Q: What does r2SCAN give for LaScIn2O6 (space group R-3) (+1.6% uniaxial deformation along [11-20]) (remark: without LO-TO splitting)?
A: The top zone-centre optical mode is 586 cm-1.

Q: What does MACE-MPA-0 (machine-learned potential) give for Zn3InGaS6 (space group R3m) (remark: without LO-TO splitting)?
A: The top zone-centre optical mode is 366 cm-1.